First-principles data

DFT-r2SCAN predicts that SrRuBH (P4/nmm, tetragonal) has a total magnetic moment per atom of 0.00 μ_B/atom.